Simulation summary

HSE06 predicts that Ga2Al4P5As (P3m1) has a strong-absorption onset (α = 10 μm⁻¹) of 3.755 eV, a power reflection coefficient at 589 nm of 24.18 %, an index of refraction at 589 nm of 2.935, an Im(ñ) at 589 nm of 0.000, an index of refraction at 193 nm of 2.233 and an Im(ñ) at 193 nm of 2.839.

r2SCAN gives 2H-YCuO2 (P63/mmc) (-1.5% biaxial strain in the (0001) plane) a strong-absorption onset (α = 10 μm⁻¹) of 3.174 eV, a power reflection coefficient at 589 nm of 15.81 %, an index of refraction at 589 nm of 2.320, an Im(ñ) at 589 nm of 0.000, an index of refraction at 193 nm of 2.129 and an Im(ñ) at 193 nm of 0.814.

HSE12 predicts that GaAlS₃ (Cmc2₁) has a strong-absorption onset (α = 10 μm⁻¹) of 4.973 eV, a power reflection coefficient at 589 nm of 17.32 %, an index of refraction at 589 nm of 2.426, an Im(ñ) at 589 nm of 0.000, an index of refraction at 193 nm of 3.346 and an Im(ñ) at 193 nm of 1.339.

PBEsol gives PbTiGeO₅ (C2/c) (under 4 GPa) a strong-absorption onset (α = 10 μm⁻¹) of 2.737 eV, a power reflection coefficient at 589 nm of 22.47 %, an index of refraction at 589 nm of 2.802, an Im(ñ) at 589 nm of 0.019, an index of refraction at 193 nm of 2.207 and an Im(ñ) at 193 nm of 1.246.

Experiment gives PbS (Fm-3m) a refractive index of 4.3 (at 632 nm, 298 K). r²SCAN+rVV10 predicts that PbS (Amm2) has a strong-absorption onset (α = 10 μm⁻¹) of 1.964 eV, a power reflection coefficient at 589 nm of 39.26 %, an index of refraction at 589 nm of 4.245, an Im(ñ) at 589 nm of 0.667, an index of refraction at 193 nm of 1.204 and an Im(ñ) at 193 nm of 1.998.

LC-ωPBE gives Cu₂SiSe₃ (Cc) a strong-absorption onset (α = 10 μm⁻¹) of 6.504 eV, a power reflection coefficient at 589 nm of 15.00 %, an index of refraction at 589 nm of 2.264, an Im(ñ) at 589 nm of 0.000, an index of refraction at 193 nm of 3.125 and an Im(ñ) at 193 nm of 0.070.

r2SCAN predicts that InSnO₃ (P3̄1m) ((0001)-plane biaxial strain: -1.6%) has a strong-absorption onset (α = 10 μm⁻¹) of 3.207 eV, a power reflection coefficient at 589 nm of 15.21 %, an index of refraction at 589 nm of 2.270, an Im(ñ) at 589 nm of 0.124, an index of refraction at 193 nm of 1.553 and an Im(ñ) at 193 nm of 0.695.

RS-DDH predicts that Mg2PN3 (Cmc21) (+1.5% uniaxial strain along [001], other dimensions held) has a strong-absorption onset (α = 10 μm⁻¹) of 6.952 eV, a power reflection coefficient at 589 nm of 9.914 %, an index of refraction at 589 nm of 1.919, an Im(ñ) at 589 nm of 0.000, an index of refraction at 193 nm of 2.354 and an Im(ñ) at 193 nm of 0.003.